First-principles data

compound	symmetry	functional	remark	formation energy [eV per atom]
CoCrS2Br2	Pmm2	SevenNet-0 (machine-learned potential)	doubtful: it includes the strain energy of another functional's geometry	-0.58
Sn2PbSiGe4	Pm	LDA	-	0.14